First-principles data

| formula | space group | system | functional | remark | result |
|---|---|---|---|---|---|
| SnTiSe$_4$ | I$\bar{4}$, tetragonal | - | r²SCAN | - | atomic volume 30.4 Å³ per atom |
| Pt$_3$Ag | Cmmm, orthorhombic | uniaxial strain ∥ [001]: -1.5% | r²SCAN | - | calculated E$_g$ 0.00 eV |
| ScInAl$_2$N$_4$ | I$\bar{4}$, tetragonal | -3% equibiaxial strain in (001), other strain components zero | revTPSS | - | calculated minimum direct band gap 3.090 eV |
| ordered Sn$_{0.5}$Ge$_{0.5}$ | R3m, rhombohedral | +2% (0001) biaxial strain | PBEsol | - | atomic volume 29.6 Å³ per atom |
| zinc-blende Si$_{0.5}$Ge$_{0.5}$ | F$\bar{4}$3m, cubic | -1.5% (001) biaxial strain | SevenNet-0 (machine-learned potential) | - | atomic volume 21.6 Å³ per atom |
| Ba2ZrPbO6 | P4/mmm | -1.5% uniaxial strain along [001] | GLLB-SC | doubtful | hole conductivity effective mass (directional harmonic mean) 0.674 m₀ |
| K$_2$LiOs$_2$O$_6$ | R$\bar{3}$, rhombohedral | - | SevenNet-l3i5 (machine-learned potential) | - | atomic volume 14.1 Å³ per atom |
| K$_3$NbO$_8$ | I$\bar{4}$2m, tetragonal | with the lattice vectors of Rb$_3$NbO$_8$ | HSE06@PBE | - | calculated minimum direct band gap 5.144 eV |